Fe2ZnGa (#123), neutral Fe vacancy defect, relative to the pure elements, supercell of 32 atoms | r2SCAN meta-GGA | E_f: 0.9 eV
OsClBr3 (#9), neutral Cl-on-Br antisite (site 2 of 3), relative to the pure elements, supercell of 30 atoms | rVV10 | E_f: -0.2 eV
germanium monosulfide (GeS) (#38), neutral Ge-on-S antisite (4-fold site), 24-atom cell, Ge-rich growth conditions | DFT-LDA (remark: doubtful: it includes the strain energy of another functional's geometry) | E_f: 1.6 eV
CsAgBr2Cl (#139), neutral Cl vacancy defect, relative to the pure elements, supercell of 30 atoms | PET-OMat-S (machine-learned potential) | E_f: 1.0 eV
Sc5Pd4Zn (#123), neutral Zn vacancy defect, relative to the pure elements, supercell of 40 atoms | PET-OMAD-S (machine-learned potential) | E_f: 1.6 eV
Y2Ru3Cu (#166), neutral Ru vacancy defect, relative to the pure elements, supercell of 24 atoms | r2SCAN meta-GGA | E_f: 1.6 eV
Sc2GeN (#166), neutral Ge vacancy defect, relative to the pure elements, supercell of 28 atoms | TM (remark: doubtful: it includes the strain energy of another functional's geometry) | E_f: 2.3 eV
Y2ScAlN4 (I-4), neutral Sc-on-Y antisite (site 1 of 2), 40-atom cell, from the pure elements | r2SCAN meta-GGA | E_f: -0.3 eV
Cd5ZnS6 (#146), neutral S vacancy defect (site 1 of 4), relative to the pure elements, supercell of 24 atoms | GAM (remark: doubtful: it includes the strain energy of another functional's geometry) | E_f: 1.7 eV
BaHAt (P4/nmm), neutral Ba interstitial, 24-atom cell, from the pure elements | r2SCAN meta-GGA | E_f: 4.4 eV
YScGa2N4 (P2/m), neutral N vacancy (next to 3 Ga, 1 Sc and 2 Y), 32-atom cell, from the pure elements | r²SCAN+D3(BJ) | E_f: 3.2 eV
Cs2Cd2AsBi (#99), neutral interstitial Cs, relative to the pure elements, supercell of 24 atoms | PET-OMat-S (machine-learned potential) | E_f: 1.5 eV
Mg5Ni3O8 (#166), neutral Mg vacancy defect (site 2 of 3), relative to the pure elements, supercell of 32 atoms | GGA-PBEsol (remark: doubtful: two programs disagree under PBEsol) | E_f: 6.1 eV
YNiP (#194), neutral interstitial C atom, relative to the pure elements, supercell of 36 atoms | HSE06 hybrid DFT (remark: doubtful: it includes the strain energy of another functional's geometry) | E_f: 2.3 eV
ScCu6O8 (#225), neutral O vacancy defect, relative to the pure elements, supercell of 30 atoms | MACE-MPA-0 (machine-learned potential) | E_f: 2.1 eV
Cd2SnSiO6 (R3), neutral Cd-on-Sn antisite, 40-atom cell, from the pure elements | HSE06 hybrid DFT | E_f: 5.6 eV